Computed values

| formula | symmetry | case | method | remark | surface energy [J/m^2] |
|---|---|---|---|---|---|
| tetragonal Mg5Zn4 | I4/mmm | (100) slab, 13.1 Å thin film | r2SCAN+D3(BJ)-ATM | - | 0.94 |
| orthorhombic BiSb3Te6 | Imm2 | (010) slab, 12.6 Å thin film | HSE12s | doubtful: it includes the strain energy of another functional's geometry | -0.16 |
| orthorhombic TaPd3 | Pmmn | (100) slab, 4.5 Å thin film | rMS-RPBEl | doubtful: it includes the strain energy of another functional's geometry | 1.79 |
| monoclinic Co2Pt4CuAl | Cm | (010) slab, 4.1 Å thin film | PET-OMat-S (machine-learned potential) | - | 1.81 |
| tetragonal ThCuPO | P4/nmm | (100) slab, 7.7 Å thin film | MACE-MPA-0 (machine-learned potential) | - | 1.20 |
| rhombohedral ordered InP0.6As0.4 | R-3m | (11-20) slab, 7.8 Å thin film | DFT (LDA) | doubtful: it includes the strain energy of another functional's geometry | 0.74 |
| tetragonal LaSc5Al4 | P4/mmm | (101) slab, 13.2 Å thin film | DFT-r2SCAN | - | 1.44 |
| tetragonal Ba2Se3 | I4_1md | (110) slab, 12.8 Å thin film | DFT-HSE06 | - | 0.33 |
| monoclinic VB3 | C2/m | (001) slab, 16.5 Å thin film | mBEEF | doubtful: it includes the strain energy of another functional's geometry | 3.58 |
| tetragonal PdAuSn | I4mm | (110) slab, 12.5 Å thin film | MACE-MPA-0 (machine-learned potential) | - | 0.46 |
| Ag2SO3 | P21/c | (001) surface, 9.4 Å film | DFT-r2SCAN | - | 0.37 |
| monoclinic Y2Pt6Si | C2/m | (001) slab, 11.7 Å thin film | DFT-PBEsol | - | 1.08 |
| LaRuGe | P4/nmm | (100) surface, 8.6 Å film | PET-OMat-S (machine-learned potential) | - | 1.05 |
| hexagonal ZrCuAl | P-6m2 | (11-20) slab, 6.3 Å thin film | DFT-PBEsol | - | 1.99 |
| monoclinic CaNi2In2 | C2/m | (010) slab, 7.9 Å thin film | HSE12s | doubtful: it includes the strain energy of another functional's geometry | 1.00 |
| rhombohedral In2Ga3AsSb4 | R3m | (11-20) slab, 4.4 Å thin film | PET-MAD-S 1.6 (machine-learned potential) | - | 0.44 |
| tetragonal K3In2Br5 | I4/mmm | (110) slab, 9.8 Å thin film | HSEsol | doubtful: it includes the strain energy of another functional's geometry | 0.11 |
| trigonal InGaAlAs3 | P3m1 | (11-20) slab, 4.1 Å thin film | DFT-HSE06 | - | 0.50 |
| rhombohedral PtNi2Si4 | R-3m | (11-20) slab, 5.5 Å thin film | DFT (LDA) | doubtful: it includes the strain energy of another functional's geometry | 1.95 |
| Cs2KInCl6 | Fm-3m | (110) surface, 7.7 Å film | PET-OMat-S (machine-learned potential) | - | 0.14 |
| trigonal PdNiIn3 | P-3m1 | (11-20) slab, 8.9 Å thin film | rMS-RPBEl | doubtful: it includes the strain energy of another functional's geometry | 0.88 |
| cubic NiAl12 | Im-3 | (001) slab, 11.2 Å thin film | DFT-r2SCAN | - | 1.01 |
| rhombohedral SrIrNiZn | R3m | (11-20) slab, 8.4 Å thin film | DFT-HSE06 | doubtful: it includes the strain energy of another functional's geometry | 1.31 |
| cubic HfRhPdSn | F-43m | (110) slab, 9.2 Å thin film | r2SCAN+SOC | doubtful: it includes the strain energy of another functional's geometry | 1.36 |
| orthorhombic silver gallate (AgGaO2) | Pna2_1 | (100) slab, 5.5 Å thin film | SCAN+rVV10 | doubtful: it includes the strain energy of another functional's geometry | 1.06 |
| rhombohedral Sc2SbSe | R-3m | (11-20) slab, 9.9 Å thin film | MACE-MPA-0 (machine-learned potential) | - | 0.81 |
| NiSnSb2 | P3m1 | (11-20) surface, 8.2 Å film | mBEEF | doubtful: it includes the strain energy of another functional's geometry | 0.05 |
| tetragonal RbO4I | I4_1/a | (001) slab, 6.5 Å thin film | DFT-HSE06 | - | 0.13 |
| tetragonal LaAgSb2 | P4/nmm | (100) slab, 4.4 Å thin film | WC | doubtful: it includes the strain energy of another functional's geometry | 0.89 |
| orthorhombic LiSrBi | Pnma | (100) slab, 8.1 Å thin film | PET-OMat-S (machine-learned potential) | doubtful: the cells may differ in a second way, such as a distortion that only some of them made, so their differences needn't come from the stated change | 0.65 |
| BaZnTiSe4 | P4/nbm | (100) surface, 16.3 Å film | r2SCAN+D3(BJ) | - | 0.34 |
| AuSn3Sb | P21/c | (010) surface, 4.5 Å film | PET-OMat-S (machine-learned potential) | - | 0.27 |